DFT results

Task: estimate the DFT (r2SCAN) result for the NH-decorated oxygen vacancy close to the a-SiO2/a-InGaZnO4 interface in model 2 (2.3 angstroms inside the InGaZnO4 (amorphous) from interface 1) (remark: one site in one model; shallow levels aren't counted; the passivant doesn't stay bonded at the defect; the defect moves or rebonds away from this site; includes a wider rearrangement of the stack; a more oxidized form may be more stable).
Answer: stable charge with the Fermi level at the VBM of amorphous InGaZnO4 6 e